Simulation summary

Task: estimate the r²SCAN+rVV10//rev-vdW-DF2 result for the reaction SiCH3* → CH3* + Si* on Co/Si-terminated CoSi(100) precovered with 6.8 N per nm² (1.17 nm² cell) (remark: the same calculation in rev-vdW-DF2 missed its lab check on clean surfaces' barriers; the surface itself rearranges; the layer rearranges into a lower form than its reference; the layer has a lower arrangement that the search missed; counts from the reactant's rearranged layer; may include a further rebuilding of the surface; the slab's lower magnetic state isn't used).
Answer: activation barrier from the adsorbed reactant 1.25 eV

Task: estimate the rev-vdW-DF2 result for the band of the bend of CH bonded to two C (the 7th highest in wavenumber of 9 such; one mode per cell) at the reacting site after the step O-H* + SiPh(OMe)3 → O-SiPh(OMe)2* + MeOH on hydroxylated α-Al2O3(0001), with 15.3 bridging OH per nm² (1.4 nm² cell) (remark: such values missed their lab check in r2SCAN+rVV10; the product may have lower forms).
Answer: harmonic wavenumber 846 cm-1

Q: What does hybrid DFT (HSE06) give for In on Si's site next to Pt on Si's site in diamond cubic Si in Fd-3m (net spin 1 μB at charge 0 and 0 μB at charge -1) (remark: from an extrapolated curve; such barriers missed their lab check, and real ones can be far lower)?
A: The classical capture barrier from the configuration-coordinate curves (electron capture at charge 0) is 0.11 eV.

Task: estimate the r²SCAN+rVV10 result for the reaction Si-O-H* + ZrCl4 → Si-O-ZrCl3* + HCl (next cycle's ligand exchange; following O-H* + SiCl4 → O-SiCl3* + HCl and then O-SiCl3* + H2O → O-SiCl2(OH)* + HCl and then O-SiCl2(OH)* + H2O → O-SiCl(OH)2* + HCl and then O-SiCl(OH)2* + H2O → O-Si(OH)3* + HCl; the grafted Si is bonded to one O of the surface) on α-cristobalite SiO₂(101) slab with 4.9 single Si–OH groups per square nanometer of surface (1.63 nm² cell).
Answer: H-Cl distance at the transition state (a bond that the reaction forms) 1.37 Å, Zr-O distance at the transition state (a bond that the reaction forms) 2.05 Å, O-H distance at the transition state (a bond that the reaction breaks) 1.55 Å, Zr-Cl distance at the transition state (a bond that the reaction breaks) 2.79 Å and lower bound on the transition state's imaginary frequency 223 cm-1

Task: estimate the r²SCAN ΔSCF result for an O atom (neighbours Ga at 1.85 Å (which has 5 O), Ga at 1.91 Å (3 O), In at 2.12 Å (6 O); 2.61 Å from the defect) at an O vacancy holding one H (charge -1; as H on metal; the missing O was bonded to 2 Ga; nearest metals Ga at 1.4 Å, Ga at 1.7 Å, Ga at 2.6 Å, In at 2.9 Å and In at 3.5 Å) in amorphous In-Ga oxide (In:Ga = 1:2) (remark: not checked against measurements; a learned potential made the glass; metals trap two of the electrons, and in HSE06 such forms are almost never as stable as charge +1; without the cell's charged background, about 0.2 eV higher per unit of positive charge).
Answer: core-level O 1s binding-energy shift (relative to its element's mean in the defect-free film) -0.46 eV

Task: estimate the r²SCAN+rVV10 result for wz-GaN:Li,P with 8.33% Li and 8.33% P as percentages of all cation sites (stress-free, one quasi-random Ga40Li4P4N48 cell, uniform polarization reversal through the layered hexagonal structure) (remark: this method missed its lab check; real films switch at far lower fields).
Answer: intrinsic coercive field from the path's steepest slope (forward) 35.5 MV/cm and intrinsic coercive field from the path's steepest slope (backward) 36.7 MV/cm

Q: What does DFT (r2SCAN) give for a Ga atom (neighbours O at 1.80, 1.82, 1.90 and 1.92 Å; nearest metal In at 3.00 Å) in amorphous In-Ga-Zn oxide (In:Ga:Zn = 2:3:1) (defect-free, quenched sample 3) (remark: not checked against measurements; a learned potential made the glass)?
A: The initial-state Ga 1s binding-energy shift (relative to its element's mean in the defect-free film) is -0.01 eV.

Q: What does LAK on r²SCAN geometries give for an O atom (bonded to 3 In; 3.69 Å from the defect) at an O vacancy holding one H (charge -1; as H on metal; the missing O was bonded to 2 In and 2 Zn; nearest metals Zn at 1.7 Å, In at 1.9 Å, Zn at 2.2 Å, In at 2.4 Å and Zn at 3.3 Å) in a-InGaZnO (In:Ga:Zn = 3:1:1) (remark: such values missed their lab check; a learned potential made the glass; it may ionize in a larger cell; metals trap two of the electrons, and in HSE06 such forms are almost never as stable as charge +1)?
A: The quadrupole coupling C_Q of ¹⁷O is 4.56 MHz.

Task: estimate the harmonic transition-state theory on rev-vdW-DF2 result for the reaction H₂* → 2 H* on Rh(211) precovered with 2.2 hfac per nm² (1.78 nm² cell, hfac: hexafluoroacetylacetonate) (remark: this method missed its lab check on clean surfaces' barriers; the search may have missed a lower arrangement of the layer; any barrier to entering the layer is left out).
Answer: log10 of the reaction probability per collision from the gas (300 °C, if the layer doesn't block it) 0.0

Q: What does hybrid DFT (HSE06) give for Cr on Al's site in wurtzite AlN in P63mc (charge +2, spin 1/2, about Cs symmetry, nucleus: Al with 4 N at 1.87 to 1.97 Å, 3.16 Å from the atom with the most spin, mean of 2 alike) (remark: the isotropic part lacks core polarization)?
A: The principal ²⁷Al hyperfine value (smallest in size) is 11.0 MHz, the principal ²⁷Al hyperfine value (middle in size) is 11.5 MHz and the principal ²⁷Al hyperfine value (largest in size) is 15.5 MHz.

Task: estimate the hybrid DFT (HSE06) result for the Hᵢ-W(Hf) associate in monoclinic hafnium oxide (charge -1, spin 1, about C1 symmetry, nucleus: O with 3 Hf at 2.07 to 2.16 Å and 1 W at 2.67 Å, 2.67 Å from the atom with the most spin).
Answer: principal ¹⁷O hyperfine value (smallest in size) -16.7 MHz, principal ¹⁷O hyperfine value (middle in size) -17.6 MHz, principal ¹⁷O hyperfine value (largest in size) -26.4 MHz and core-polarization part of the isotropic ¹⁷O hyperfine coupling 2.40 MHz

Q: What does LAK with a full core hole on r²SCAN geometries give for an O atom (neighbours Ga at 1.89 Å (which has 4 O), Ga at 1.92 Å (4 O), In at 2.25 Å (5 O), In at 2.53 Å (5 O); 2.51 Å from the defect) at an O vacancy (charge +2; the missing O was bonded to 1 In and 3 Ga; nearest metals In at 2.0 Å, Ga at 2.2 Å, Ga at 2.4 Å, Ga at 2.8 Å and Ga at 3.3 Å) in amorphous In-Ga mixed oxide with a molar In-to-Ga ratio of 1:5 (remark: such values missed their lab check; a learned potential made the glass; includes a lasting rearrangement of the glass)?
A: The shift of the onset of the O K-edge absorption (relative to the same atom without the defect) is 0.14 eV and the shift of the centroid of the O K-edge absorption (relative to the same atom without the defect) is -0.30 eV.